Calculated properties

PBEsol ΔSCF on r2SCAN+rVV10 geometries predicts that a surface Ti atom (bonded to 3 O, and to 2 F and Cl of the adsorbate; 1.2 Å above the adsorbate-free surface's top heavy atom) beside reacted ClF3 (split into Cl (on Ti), 2 × F (on Ti) and HF (with H from the slab, with no bond to the surface)) on O/TiN(111) (1 ML in bulk-continuation N sites, 1/3 of the O present as OH) (areal coverage of 1.08 per square nanometer) (remark: its lab check passed, but had no case like this; an idealized termination; its calibration, in a metal, may not carry over; other products may be lower) has a binding energy of the Ti 2p3/2 photoemission line (zero at the Fermi level, calibrated using one measured line) of 456.53 eV.